Calculated properties

| formula | symmetry | system | functional | remark | result |
|---|---|---|---|---|---|
| TiTa8AlC6 | P-6m2, hexagonal | -2% uniaxial strain along [11-20] | PET-OMat-S (machine-learned potential) | - | energy relative to the unstrained cell 5.622 meV/atom; uniaxial stress, positive in tension -7.093 GPa |
| HfTaNbZrO8 | Cmm2, orthorhombic | +3% uniaxial strain along [100] | PBE | - | energy relative to the unstrained cell 11.51 meV/atom; uniaxial stress, positive in tension 9.867 GPa |
| MnFeNi2 | Cmmm | +2.4% biaxial strain in the (100) plane | PET-OMat-S (machine-learned potential) | - | energy relative to the unstrained cell 11.32 meV/atom; mean in-plane stress, positive in tension 6.404 GPa |
| YAgTe2 | P-42_1m, tetragonal | -2% uniaxial strain along [110] | PBEsol | - | energy relative to the unstrained cell 2.267 meV/atom; uniaxial stress, positive in tension -1.276 GPa |
| 2H-WSe2 | - | +2% biaxial strain in the (0001) plane, other dimensions held | GFN1-xTB (tight binding) | - | energy relative to the unstrained cell 9.283 meV/atom; mean in-plane stress, positive in tension 3.796 GPa |
| Ga5AsSb4 | Imm2, orthorhombic | +1.5% uniaxial strain along [100] | PBE | - | energy relative to the unstrained cell 1.328 meV/atom; uniaxial stress, positive in tension 1.067 GPa |
| high-temperature clinoenstatite (MgSiO3) | - | +0.5% biaxial strain in the (010) plane | PBE | - | energy relative to the unstrained cell 0.294 meV/atom; mean in-plane stress, positive in tension 1.171 GPa |
| RbMnTe2 | I-4m2, tetragonal | +3% biaxial strain in the (001) plane, other dimensions held | LDA | doubtful | energy relative to the unstrained cell 12.47 meV/atom |